Computed values

At the r2SCAN meta-GGA level, C on O's site next to Zr on Hf's site in HfO2 (Pca21) (charge +1, at a 4-fold site of O, C1 symmetry, local vibrational mode: the only one, mainly a stretch of O-C) shows a proportion of the vibrational mode's kinetic energy localised on the carbon of the defect of 0.63 and a fractional contribution to the kinetic energy of the mode from one oxygen atom located 1.45 Å from the defect carbon of 0.35.
At the r2SCAN meta-GGA level, a nearest-neighbor B_Si–Be_Si pair in 4H-silicon carbide (4H polytype, charge -1, C1 symmetry, local vibrational mode: the 2nd highest of 3, mostly of atoms other than the defect's B and Be, in a phonon gap) shows a fractional contribution to the mode kinetic energy from a C neighbour 1.71 Å away from the B of the defect of 0.29, a fractional contribution to the mode kinetic energy from a C neighbour 1.72 Å away from the B of the defect of 0.17, a fractional contribution to the mode kinetic energy from a C neighbour 1.98 Å away from the B of the defect of 0.14, a fractional contribution to the mode kinetic energy from a C neighbour 1.60 Å away from the B of the defect of 0.02 and a proportion of the vibrational mode's kinetic energy localised on the boron of the defect of 0.02.
At the r2SCAN meta-GGA level, a nearest-neighbor In_Ge–N_Ge pair in alpha-germanium (at the measured lattice, charge 0, C3v symmetry, local vibrational mode: the highest of 2, 2-fold degenerate) shows a proportion of the vibrational mode's kinetic energy localised on the nitrogen of the defect of 0.92, a kinetic energy fraction of the mode localised on the largest contributor of the 3 Ge neighbours at 2.07 Å from the defect N of 0.02, a kinetic energy fraction of the mode localized on the 2nd largest contributor of the 3 Ge neighbors at 2.07 Å from the defect N of 0.02 and a fraction of the mode's kinetic energy on a Ge atom 2.07 Å from the defect's N atom (3rd largest fraction among 3 such atoms) of 0.02.
According to r2SCAN meta-GGA, a nearest-neighbor P_N–Nᵢ pair in wurtzite gallium nitride (charge 0, Cs symmetry, local vibrational mode: the 4th highest of 4, in a phonon gap) has a fractional contribution to the mode kinetic energy from a Ga neighbour 2.17 Å away from the P of the defect of 0.12, a proportion of the vibrational mode's kinetic energy localised on the nitrogen of the defect of 0.07, a fractional contribution to the mode kinetic energy from a Ga neighbour 2.16 Å away from the P of the defect of 0.07, a mode KE fraction on one nearby Ga of 0.06 and a proportion of the vibrational mode's kinetic energy localised on the phosphorus of the defect of 0.05.
At the r2SCAN meta-GGA level, Li on Zn's site next to N on Se's site in zinc-blende ZnSe (F-43m) (charge -1, C3v symmetry, local vibrational mode: the 3rd highest of 3, degenerate) (remark: the cell may be too small) shows a proportion of the vibrational mode's kinetic energy localised on the lithium of the defect of 0.93, a fractional contribution to the mode kinetic energy from a Se neighbour 2.54 Å away from the Li of the defect of 0.03 and a tilt of the defect Li atom's oscillation direction away from ⟨110⟩ of 14 °.
At the r2SCAN meta-GGA level, a nearest-neighbor Si_Y–V_O pair in bixbyite yttria (charge +1, C1 symmetry, local vibrational mode: the 2nd highest of 3) shows a fraction of the mode's kinetic energy on an O atom 1.73 Å from the defect's Si (larger fraction of 2 such atoms) of 0.32, a fraction of the mode's kinetic energy on an O atom 1.73 Å from the defect's Si (smaller fraction of 2 such atoms) of 0.27, a proportion of the vibrational mode's kinetic energy localised on the silicon of the defect of 0.20 and a tilt of the defect Si atom's oscillation direction away from ⟨100⟩ of 4 °.
According to r2SCAN meta-GGA, a nearest-neighbor Cu_Ga–Liᵢ pair in zinc blende gallium arsenide (charge -1, C3v symmetry, local vibrational mode: the 2nd highest of 2, 2-fold degenerate) has a proportion of the vibrational mode's kinetic energy localised on the lithium of the defect of 0.73, a kinetic energy fraction of the mode localised on the largest contributor of the 3 Ga neighbours at 2.62 Å from the defect Li of 0.07, a kinetic energy fraction of the mode localized on the 2nd largest contributor of the 3 Ga neighbors at 2.62 Å from the defect Li of 0.07 and a fraction of the mode's kinetic energy on a Ga atom 2.62 Å from the defect's Li atom (3rd largest fraction among 3 such atoms) of 0.06.
According to r2SCAN meta-GGA, a nearest-neighbor P_In–Hᵢ pair in ZB indium phosphide (charge +1, C3v symmetry, local vibrational mode: the highest of 9 found about its light atoms, mainly a stretch of P-H) (remark: further local modes may be missing) has a proportion of the vibrational mode's kinetic energy localised on the hydrogen of the defect of 0.97, a fractional contribution to the mode kinetic energy from a P neighbour 1.42 Å away from the H of the defect of 0.03 and a tilt of the defect H atom's oscillation direction away from ⟨111⟩ of 0 °.